DFT results

HSE12s gives Se substituting for Te in HgZn3S3Te (P3m1) (1 in 4) a computed largest energy gap near the Fermi level of 1.031 eV and a computed energy separation between the highest filled and lowest empty states of 1.031 eV.

HSE06+D3 gives a sheet of ordered SnS0.5Se1.5 (P-1, triclinic) (2-layer slab) a computed smallest valence-to-conduction band gap at the same k-point of 1.587 eV.

HSE12s gives the (101) surface of Ti4CrGe3 (I4/mcm) (4.4 Å film) a work function Φ of 3.9 eV.

GAM gives a sulfur-on-selenium substitution in SnHgCu2SeTe3 (Cm, monoclinic) (substituted fraction x = 1/4) a density of electronic states g(E) within roughly 0.4 eV on either side of the Fermi level of 0.146 states/eV per atom.

r²SCAN predicts that SnBa3N (Pm-3m, cubic) has a density of electronic states g(E) within roughly 0.4 eV on either side of the Fermi level of 1.170 states/eV per atom.

HSE06 gives a neutral fluorine monovacancy (5-fold site) in ordered Rb1.5Na0.5BeF4 (P-3m1, trigonal) (cell size N_atoms = 28) a computed largest energy gap near the Fermi level of 5.761 eV, a computed energy separation between the highest filled and lowest empty states of 1.070 eV, a total spin moment per cell of 1 Bohr magnetons and a maximum atom-resolved spin moment of 0.135 Bohr magnetons.

HSE06 predicts that the (110) surface of MgScZr2 (P4mm) (6.7 Å film) has a density of electronic states g(E) within roughly 0.2 eV on either side of the Fermi level of 0.930 states/eV per atom.

r²SCAN gives the (100) surface of LaBiO3 (Pnma) (12.9 Å film) an average nearest-neighbour interatomic distance of 2.172 Å, a separation of the film's two opposite outermost atomic planes of 11.53 Å and a shortest interatomic distance of 2.094 Å.

HSE06+D3(BJ) predicts that a zinc-on-indium substitution in Bi2In2Te5 (P-3m1, trigonal) (substituted fraction x = 1/8) (remark: doubtful: it includes the strain energy of another functional's geometry) has an energy of substitution of 0.1 eV.

WC gives a neutral Ti vacancy (site 1 of 4) in Ti5Nb3C4 (Cm) (24-atom cell, from the pure elements) (remark: doubtful: it includes the strain energy of another functional's geometry) a formation energy E_f of 4.8 eV.

HSE06 gives a neutral rubidium interstitial in Mg4RbSb3 (R-3m, rhombohedral) (cell size N_atoms = 32) a computed largest energy gap near the Fermi level of 1.050 eV and a computed energy separation between the highest filled and lowest empty states of 0.000 eV.

r²SCAN gives an antimony-on-manganese substitution in tetragonal MnN (substituted fraction x = 1/16) (remark: doubtful) an energy of substitution of 3.9 eV.

HSE06 predicts that the (010) surface plane of Al3CuCoRh (Amm2, orthorhombic) (4.1 Å slab) (remark: doubtful: it includes the strain energy of another functional's geometry) has an E_surf of 1.7 J/m2.

r²SCAN+SOC gives the (100) surface of PdCu5 (Cmmm) (3.7 Å film) a work function Φ of 4.8 eV.

SOGGA predicts that ScTiPd2 (P4/mmm) has a density of electronic states g(E) within roughly 0.2 eV on either side of the Fermi level of 1.141 states/eV per atom and an average band velocity magnitude at E_F of 3.220 10⁵ m/s.

r²SCAN+SOC gives a gold-on-copper substitution (next to 6 Al and 6 Cu) in Al3Cu4Ag (P3m1, trigonal) (doped with 25% gold) a density of electronic states g(E) within roughly 0.4 eV on either side of the Fermi level of 0.272 states/eV per atom.

r²SCAN gives the (110) surface plane of Fe2VNb (P4/mmm, tetragonal) (5.9 Å slab) (remark: doubtful) a work function Φ of 4.4 eV.

WC gives the (100) surface plane of PbO2 (Pnnm, orthorhombic) (12.5 Å slab) (remark: doubtful: it includes the strain energy of another functional's geometry) an E_surf of 0.8 J/m2.

PBEsol gives a silicon-on-germanium substitution in FeMn2GeN (I4/mcm, tetragonal) (substituted fraction x = 1/8) (remark: doubtful) a total spin moment per cell of 1.025 Bohr magnetons.

PBEsol gives an antimony-on-chromium substitution in CrTa2 (I4/mmm, tetragonal) (substituted fraction x = 1/9) an energy of substitution of 0.8 eV.

r²SCAN gives TlO3Br (R3m) a CBM effective mass of 0.68 m₀.

r²SCAN+D4 predicts that a neutral O vacancy (site 1 of 8) in CdZn7O8 (P3m1) (48-atom cell) has a computed largest energy gap near the Fermi level of 0.555 eV and a computed energy separation between the highest filled and lowest empty states of 0.555 eV.

optB88-vdW gives a neutral oxygen interstitial in Ti4Pb3SrO12 (Amm2, orthorhombic) (40-atom supercell, referenced to the pure elements) (remark: doubtful: it includes the strain energy of another functional's geometry) a formation energy E_f of 1.3 eV.

MS2 predicts that B2 Mo0.5W0.5 has a density of electronic states g(E) within roughly 0.4 eV on either side of the Fermi level of 0.516 states/eV per atom and a mixing energy relative to Mo and W in the Im-3m structure of -12.12 meV atom⁻¹.

r²SCAN+D3(BJ) predicts that a neutral Ge vacancy (site 2 of 2) in ZrGe5N8 (I-4) (28-atom cell, from the pure elements) (remark: doubtful: it includes the strain energy of another functional's geometry) has a formation energy E_f of 6.4 eV.

r²SCAN+D3(BJ)-ATM predicts that Ag5IrCa6 (Cmmm, orthorhombic) has a ΔH_f of -0.3 eV atom⁻¹.

PET-OMAD-S (machine-learned potential) gives Ca3PClIBr (Pmmm, orthorhombic) a ΔH_f of -1.8 eV atom⁻¹.

TASK predicts that Zr2FePtSb2 (I-42d) has a computed largest energy gap near the Fermi level of 1.365 eV and a computed energy separation between the highest filled and lowest empty states of 1.365 eV.

HSE06 predicts that a zinc-on-gold substitution (3-fold site) in Au6Sr2Ge3 (P31m, trigonal) (substituted fraction x = 1/18) has a density of electronic states g(E) within roughly 0.4 eV on either side of the Fermi level of 0.341 states/eV per atom.

r²SCAN predicts that Ta substituting for Nb in NbRh2Pt (P4/mmm) (1 in 8) has an energy of substitution of -0.3 eV.

HSE06 predicts that a tungsten-on-magnesium substitution in Al2MgO4 (I4_1/amd, tetragonal) (substituted fraction x = 1/4) has a computed largest energy gap near the Fermi level of 3.622 eV, a computed energy separation between the highest filled and lowest empty states of 0.000 eV, a total spin moment per cell of 4 Bohr magnetons and a maximum atom-resolved spin moment of 2.799 Bohr magnetons.

HSE06 predicts that a vanadium-on-titanium substitution in Ti2OF5 (Imm2, orthorhombic) (substituted fraction x = 1/8) has a total spin moment per cell of 5 Bohr magnetons.